{"formula": "orthorhombic ordered Ge0.5Si0.5O2", "sg": "#20", "case": "under uniaxial strain of +1% in the [001] direction", "xc": "PBEsol", "mean atomic volume [Å³/atom]": 13.6}
{"formula": "monoclinic SnCdSeTe", "sg": "#6", "xc": "rev-vdW-DF2", "mean atomic volume [Å³/atom]": 28.0}